DFT results

crystal & symmetry & case & method & result \\
\hline
FTeY & #194 & ε_[11$\bar{2}$0] = +1.2%, uniaxial & HSE06 & volume per atom 24.6 A^3/atom \\
AlFe$_{2}$InRh$_{2}$Ti$_{2}$ & #115 & - & PET-OMat-S (machine-learned potential) & heat of formation -0.56 eV atom⁻¹ \\